Simulation summary

crystal; symmetry; case; functional; remark; formation energy per atom [eV atom⁻¹]
CoPt2NiGe4; Pm; -; DFT (LDA); doubtful: it includes the strain energy of another functional's geometry; -0.45
Co3IrSi8; C2/m; -; DFT (LDA); doubtful: it includes the strain energy of another functional's geometry; -0.58
TiGeO4; R-3m; -; DFT (PBEsol); -; -2.35
Mg2Co3Ni3C2; P-4m2; -; SCAN; doubtful: it includes the strain energy of another functional's geometry; -0.05
AgCd2GaS4; Pmn21; -; PBEsol+D3(BJ); doubtful: it includes the strain energy of another functional's geometry; -0.60
ordered Ge0.25Si0.75; C2; -; DFT (PBE); -; 0.17
Pb2ZrVS6; P-3m1; -; SevenNet-l3i5 (machine-learned potential); -; -0.79
Hf3MoN4; Cmmm; -; SCAN; doubtful: it includes the strain energy of another functional's geometry; -1.59
WVO4; I-4m2; started as F222; LAK; doubtful: it includes the strain energy of another functional's geometry; -2.45
VTa2C3; P-3m1; -; DFT (r2SCAN); -; -0.65
Ga3AlN2P2; P3m1; -; DFT (r2SCAN); doubtful: it includes the strain energy of another functional's geometry; -0.42
Li2BiNbO6; R-3; -; PW91; doubtful: it includes the strain energy of another functional's geometry; -1.88
Bi2MnFeO6; R3; -; DFT (PBE); -; -1.33
Al4HfZrC5; R3m; -; AM05; doubtful: it includes the strain energy of another functional's geometry; -0.36
Zn5Se2Te3; I-4m2; -; DFT (PBE); doubtful: it includes the strain energy of another functional's geometry; -0.54
MgSnBi2; R3m; -; LDA+SOC; -; 0.04